Simulation summary

Task: estimate the HSE06 result for a neutral Al vacancy defect (site 2 of 3) in Rh-Pt-Al compound Rh4PtAl5 [P4/mmm] (40-atom cell).
Answer: electronic DOS in a window of about ±0.4 eV centered on the Fermi energy 0.237 states/eV per atom

Task: estimate the GGA-PBEsol result for Ru-site Ag in yttrium ruthenium gallium carbide (YRu2Ga2C) [P4/mmm] (1 in 8).
Answer: electronic DOS in a window of about ±0.4 eV centered on the Fermi energy 0.472 states/eV per atom

Task: estimate the AM05 result for Sc5SiSe2S2 [C2/m].
Answer: electronic DOS in a window of about ±0.4 eV centered on the Fermi energy 0.457 states/eV per atom

Q: What does HSE06 give for Pd-site Pb in Ti-Pd compound TiPd2 [I4/mmm] (1 in 18)?
A: The electronic DOS in a window of about ±0.4 eV centered on the Fermi energy is 0.353 states/eV per atom.

Q: What does optPBE-vdW give for Hf-site In (8-fold site) in hafnium germanide (Hf5Ge3) [P63/mcm] (1 in 20)?
A: The electronic DOS in a window of about ±0.4 eV centered on the Fermi energy is 0.575 states/eV per atom.

Task: estimate the HSE12s result for Ca5Bi3 [P63/mcm].
Answer: electronic DOS in a window of about ±0.4 eV centered on the Fermi energy 0.246 states/eV per atom

Q: What does HSE06 give for a neutral Al vacancy defect (site 3 of 3) in Ir-Rh-Al compound IrRh4Al5 [P4/mmm] (40-atom cell)?
A: The electronic DOS in a window of about ±0.4 eV centered on the Fermi energy is 0.132 states/eV per atom.

Q: What does r²SCAN give for Ti-site Fe in Ti-Ag compound Ti2Ag [I4/mmm] (1 in 18)?
A: The electronic DOS in a window of about ±0.4 eV centered on the Fermi energy is 0.722 states/eV per atom, the near-EF spin polarization is 0.27 %, the net spin magnetization integrated over the cell is 4.551 μ_B and the highest spin moment of any atom is 3.151 μ_B.

Q: What does N12 give for Mo substituting for Nb in NbPd3Zn2 [P4/mmm] (1 in 4)?
A: The electronic DOS in a window of about ±0.4 eV centered on the Fermi energy is 0.431 states/eV per atom.

Task: estimate the HSEsol result for the Mg-Cu-Zn compound MgCu3Zn9 [P-1].
Answer: electronic DOS in a window of about ±0.4 eV centered on the Fermi energy 0.237 states/eV per atom

Task: estimate the GGA-PBEsol result for Ti-site Si (site 1 of 2) in γ-Ti3O5 (1 in 12).
Answer: electronic DOS in a window of about ±0.4 eV centered on the Fermi energy 0.627 states/eV per atom

Task: estimate the LDA result for Mo3VTeSSe6 [Pm].
Answer: electronic DOS in a window of about ±0.4 eV centered on the Fermi energy 0.380 states/eV per atom

Q: What does HLE17 give for Y2Pt3AlSi4 [P-4m2] (remark: doubtful)?
A: The electronic DOS in a window of about ±0.4 eV centered on the Fermi energy is 0.289 states/eV per atom.

Q: What does r²SCAN give for the Fe-Cu-Ga compound Fe2CuGa3 [P4/mmm]?
A: The electronic DOS in a window of about ±0.4 eV centered on the Fermi energy is 0.625 states/eV per atom, the near-EF spin polarization is -55.92 % and the highest spin moment of any atom is 2.114 μ_B.

Q: What does r²SCAN give for the La-Al-Sn compound La4AlSn3 [Pmm2]?
A: The electronic DOS in a window of about ±0.4 eV centered on the Fermi energy is 0.793 states/eV per atom.

Q: What does GGA-PBEsol give for SnSi5C2 [Pmm2]?
A: The electronic DOS in a window of about ±0.4 eV centered on the Fermi energy is 0.300 states/eV per atom.

Task: estimate the vdW-DF2 result for S substituting for O (next to 2 Ir and 1 Mg) in MgIrO4 [Pnc2] (1 in 16).
Answer: electronic DOS in a window of about ±0.4 eV centered on the Fermi energy 0.655 states/eV per atom

Q: What does r2SCAN+SOC give for the Ru-Rh-Pt compound RuRh2Pt [I4/mmm]?
A: The electronic DOS in a window of about ±0.4 eV centered on the Fermi energy is 1.126 states/eV per atom.

Task: estimate the GGA-PBEsol result for a neutral Mo vacancy defect in W-Mo compound W2Mo [Cmmm] (24-atom cell).
Answer: electronic DOS in a window of about ±0.4 eV centered on the Fermi energy 0.566 states/eV per atom

Task: estimate the r²SCAN result for neutral antisite Ge on the Pd sublattice (14-fold site) in lanthanum palladium germanide (La2Pd5Ge2) [P4/mmm] (36-atom cell).
Answer: electronic DOS in a window of about ±0.4 eV centered on the Fermi energy 0.398 states/eV per atom

Task: estimate the GGA-PBEsol result for Te-site S in Sc2TeSe [P63/mmc] (1 in 8).
Answer: electronic DOS in a window of about ±0.4 eV centered on the Fermi energy 0.458 states/eV per atom

Task: estimate the optPBE-vdW result for zirconium titanium selenide (ZrTiSe4) [P2/m].
Answer: electronic DOS in a window of about ±0.4 eV centered on the Fermi energy 0.295 states/eV per atom

Task: estimate the r²SCAN result for Fe substituting for Cr (site 3 of 3) in MoCr7 [R-3m] (1 in 28) (remark: doubtful: the cells may be in different spin or electronic states, so their differences needn't come from the stated change).
Answer: electronic DOS in a window of about ±0.4 eV centered on the Fermi energy 0.262 states/eV per atom, near-EF spin polarization 5.33 %, net spin magnetization integrated over the cell 1.762 μ_B and highest spin moment of any atom 2.599 μ_B

Task: estimate the GGA-PBEsol result for Ti-site Sc (15-fold site) in Ti-Sn compound Ti5Sn3 [P63/mcm] (1 in 20).
Answer: electronic DOS in a window of about ±0.4 eV centered on the Fermi energy 0.901 states/eV per atom